DFT results

TiCu3 (Pmmn), (100) surface, 6.4 Å film; r²SCAN+D3(BJ); surface energy 2.47 J/m²
CaNi3Si2 (P6/mmm), zinc dopant on a silicon site (Zn(Si)), substitution level 1/12; r²SCAN+rVV10; density of states within about 0.4 eV of the Fermi level 0.522 states/eV per atom
Hf3Ta2S3Se7 (P3m1), neutral sulfur vacancy (V(S)) (site 1 of 3), 45-site supercell; r²SCAN+D3(BJ); density of states within about 0.4 eV of the Fermi level 0.295 states/eV per atom
YPdAs (P4/nmm), Sb substituting for As, 1 in 8; DFT (PBEsol); substitution energy 0.53 eV
Fe2IrCo2NiGa2 (P-4m2), germanium dopant on a nickel site (Ge(Ni)), substitution level 1/4; r2SCAN meta-GGA; density of states within about 0.4 eV of the Fermi level 0.480 states/eV per atom; spin polarisation near the Fermi level -38.47 %; net spin moment of the cell 40.98 μB; largest spin moment on one atom 3.142 μB
Mg2PN3 (Cmc21), cobalt dopant on a magnesium site (Co(Mg)), substitution level 1/12; r²SCAN+rVV10; net spin moment of the cell 3 μB; largest spin moment on one atom 2.447 μB
calcite-type FeBO3 (R-3c), neutral O vacancy, 40-atom cell; r²SCAN50; calculated gap between filled and empty levels 4.667 eV; net spin moment of the cell 0.000 μB; largest spin moment on one atom 4.451 μB
Sr2AuZn3 (Fmmm), neutral Au interstitial, 36-atom cell; HISS; density of states within about 0.4 eV of the Fermi level 0.509 states/eV per atom
CoIn5 (I4/mcm), (100) surface plane, 3.5-Å-thick slab; DFT (PBEsol) (remark: doubtful); net moment 0.14 μB per atom
Mg2RhAl3 (R-3m), gold dopant on a rhodium site (Au(Rh)), substitution level 1/4; MS-PBEl (remark: doubtful: it includes the strain energy of another functional's geometry); substitution energy 1.06 eV
InGaZnO4 (R3m), iron dopant on a gallium site (Fe(Ga)), substitution level 1/7; r2SCAN meta-GGA; substitution energy 1.24 eV
Sc10SbAs7Se2 (Pm); r²SCAN+SOC; density of states within about 0.4 eV of the Fermi level 0.263 states/eV per atom
ZrSi2 (P21/m); DFT (PBEsol); density of states within about 0.4 eV of the Fermi level 0.274 states/eV per atom; shear modulus (Hill average) 102.5 GPa; Young's modulus (Hill average) 245.6 GPa; Poisson's ratio (Hill average) 0.197; longitudinal speed of sound in a polycrystal 7.373 km/s; transverse speed of sound in a polycrystal 4.527 km/s [lab value: ZrSi2 (Cmcm): Young's modulus = 259.97 GPa, Poisson's ratio = 0.22]
MnFe2ZnN (P4/mmm); OFR2; net moment 1.51 μB per atom
Hf5MoFe4 (P4/mmm), (110) surface plane, 6.6-Å-thick slab; HSE06 hybrid DFT; density of states within about 0.2 eV of the Fermi level 0.501 states/eV per atom; spin polarisation near the Fermi level 2.24 %; largest spin moment on one atom 2.760 μB
Ba3SiO5 (P-43m); r²SCAN+D3(BJ); mean electron mass 0.43 electron masses
Co4Ni3 (P63/m), (0001) surface plane, 4.0-Å-thick slab; DFT (PBEsol); calculated band gap 0.00 eV
scrutinyite (PbO2), (010) surface plane, 14.8-Å-thick slab; r²SCAN+rVV10; surface energy 1.26 J/m²
Y2Sc5AlN8 (C2/m); revPBE0; calculated widest gap near the Fermi level 1.903 eV; calculated gap between filled and empty levels 1.903 eV
SrB2C2 (I4/mcm), (101) surface plane, 8.9-Å-thick slab; WC; calculated smallest direct gap 0.364 eV
SrInBF6 (P1), atomically thin sheet, 2L; TM (remark: doubtful); electron affinity 4.96 eV
Ca2Pd6Sb3 (P-62m), (10-10) surface, 13.2 Å film; r2SCAN meta-GGA; surface energy 0.68 J/m²
HfSeTe (Pm); rVV10; energy of formation -1.01 eV per atom
Co8Ni3 (C2/m); HSE06 hybrid DFT (remark: doubtful: the cells may be in different spin or electronic states, so their differences needn't come from the stated change); largest spin moment on one atom 1.967 μB
Ag3SbS2Se2 (C2), Te substituting for S, 1 in 8; MS-PBEl (remark: doubtful: it includes the strain energy of another functional's geometry); substitution energy 0.12 eV
inverse Heusler Mn2CoGa (F-43m), Rh substituting for Co, 1 in 8; PET-OMat-S (machine-learned potential); substitution energy -0.40 eV
AlGa3Se6 (Cm); r2SCAN meta-GGA; calculated band gap 2.31 eV
Ti2Co3Ir2Pt (C2/m); MACE-MPA-0 (machine-learned potential); energy of formation -0.50 eV per atom
Sc3TiIr4 (P4/mmm); PET-MAD-S 1.6 (machine-learned potential); elastic constant C44 80.36 GPa; Poisson's ratio (Hill average) 0.330; longitudinal speed of sound in a polycrystal 4.554 km/s; transverse speed of sound in a polycrystal 2.293 km/s; elastic Debye temperature 302.1 K
RuNi4Ga5 (P4/mmm), (110) surface plane, 8.3-Å-thick slab; r²SCAN-L (remark: doubtful: it includes the strain energy of another functional's geometry); surface energy 1.10 J/m²
anti-K2NiF4-type K4OBr2, (100) surface plane, 5.1-Å-thick slab; vdW-DF2; electron affinity 2.33 eV
NiTi (P21/m), (001) surface, 9.3 Å film; HSE06 hybrid DFT; work function 4.03 eV